Computed values

PBE+D3(BJ) run on CsCd4P3 in R-3m, (11-20) surface plane, 4.3-Å-thick slab (remark: doubtful: it includes the strain energy of another functional's geometry) finished: surface energy γ = 0.6 J m-2
PBEsol run on TiIrO4 in P2_1/c, (010) surface plane, 4.8-Å-thick slab finished: surface energy γ = 1.5 J m-2
PET-MAD-S 1.6 (machine-learned potential) run on ScCu3In2O6 in C2/m, (010) surface plane, 14.8-Å-thick slab finished: surface energy γ = 1.1 J m-2
r2SCAN run on TiMoAlC in P-3m1, (11-20) surface plane, 7.6-Å-thick slab (remark: doubtful: it includes the strain energy of another functional's geometry) finished: surface energy γ = 2.7 J m-2
LDA run on sodium metaantimonite (NaSbO2) in C2/c, (001) surface plane, 10.9-Å-thick slab (remark: doubtful: it includes the strain energy of another functional's geometry) finished: surface energy γ = 0.6 J m-2
PBEsol run on MnCo in P-6m2, (11-20) surface, 6.1 Å film (remark: doubtful) finished: surface energy γ = 3.9 J m-2
PBE run on rock-salt InSe in Fm-3m, (110) surface, 4.2 Å film finished: surface energy γ = 0.2 J m-2
LDA run on Fe3Ge in P6_3/mmc, (0001) surface plane, 8.1-Å-thick slab finished: surface energy γ = 2.1 J m-2
LDA run on ZrTiSi4 in F222, (110) surface, 4.2 Å film (remark: doubtful: it includes the strain energy of another functional's geometry) finished: surface energy γ = 2.1 J m-2
SevenNet-l3i5 (machine-learned potential) run on ferroselite (iron diselenide), (010) surface plane, 8.7-Å-thick slab finished: surface energy γ = 0.9 J m-2
PBEsol run on W2Ta in P-3m1, (10-10) surface plane, 3.9-Å-thick slab (remark: doubtful: it includes the strain energy of another functional's geometry) finished: surface energy γ = 3.6 J m-2
MACE-MPA-0 (machine-learned potential) run on SrLaGaO4 in I4mm, (100) surface, 7.7 Å film finished: surface energy γ = 0.9 J m-2
PET-OMat-S (machine-learned potential) run on CrFeNiCu in P4mm, (110) surface, 5.2 Å film finished: surface energy γ = 2.1 J m-2
PBE run on WPb2 in P6_222, (0001) surface plane, 12.7-Å-thick slab finished: surface energy γ = 0.4 J m-2
r2SCAN+rVV10 run on LaTaO4 in P2/c, (010) surface, 17.0 Å film finished: surface energy γ = 0.9 J m-2
PBEsol run on Sc2GaN3 in P-3m1, (10-10) surface plane, 8.1-Å-thick slab finished: surface energy γ = 2.9 J m-2
PBE run on zinc-blende InP in F-43m, (110) surface, 10.4 Å film finished: surface energy γ = 0.6 J m-2; vs experimental value: surface energy 0.86 J/m² ((110) face, fracture surface energy)
SevenNet-0 (machine-learned potential) run on Li2AgF6 in P4_2/mnm, (100) surface plane, 4.7-Å-thick slab finished: surface energy γ = 0.3 J m-2
WC run on indium(II) telluride (InTe) in C2/m, (110) surface plane, 12.4-Å-thick slab (remark: doubtful: it includes the strain energy of another functional's geometry) finished: surface energy γ = 0.3 J m-2
PET-OMat-S (machine-learned potential) run on In2AlP2As in P3m1, (11-20) surface plane, 6.2-Å-thick slab finished: surface energy γ = 0.6 J m-2
PET-MAD-S 1.6 (machine-learned potential) run on niobium tetratelluride (NbTe4) in P4/mcc, (110) surface plane, 9.2-Å-thick slab finished: surface energy γ = 0.0 J m-2
PBE run on elemental ruthenium (Ru) in Fm-3m, (001) surface plane, 15.1-Å-thick slab (remark: doubtful: it includes the strain energy of another functional's geometry) finished: surface energy γ = 3.0 J m-2
PBE run on PbSnSeTe in R3m, (11-20) surface plane, 6.6-Å-thick slab (remark: doubtful: it includes the strain energy of another functional's geometry) finished: surface energy γ = 0.4 J m-2
PBE run on ZrTiSi2 in Pmn2_1, (100) surface plane, 3.7-Å-thick slab finished: surface energy γ = 1.9 J m-2
r2SCAN run on MoNi3 in Pmmn, (100) surface, 8.5 Å film (remark: doubtful: it includes the strain energy of another functional's geometry) finished: surface energy γ = 2.5 J m-2
PET-MAD-S 1.6 (machine-learned potential) run on LaScGe in I4/mmm, (100) surface plane, 4.3-Å-thick slab finished: surface energy γ = 1.1 J m-2
PBEsol run on pyrite-type CdS2, (001) surface plane, 15.7-Å-thick slab finished: surface energy γ = 0.3 J m-2
r2SCAN run on Ti2CS MAX phase, (11-20) surface plane, 4.7-Å-thick slab finished: surface energy γ = 2.3 J m-2
SevenNet-0 (machine-learned potential) run on PbSn3O8 in Cmmm, (100) surface plane, 3.4-Å-thick slab finished: surface energy γ = 1.2 J m-2
PBEsol run on HfWCN in P3m1, (11-20) surface plane, 8.9-Å-thick slab finished: surface energy γ = 3.1 J m-2
LDA run on Al4PAs3 in Cm, (010) surface plane, 10.0-Å-thick slab (remark: doubtful: it includes the strain energy of another functional's geometry) finished: surface energy γ = 1.0 J m-2
revPBE run on elemental iron (Fe) in Fm-3m, (110) surface plane, 3.6-Å-thick slab (remark: doubtful: it includes the strain energy of another functional's geometry) finished: surface energy γ = 2.9 J m-2; vs experimental value: Fe (phase not stated): mean surface energy 2.1 J/m² (generally measured just below melting point)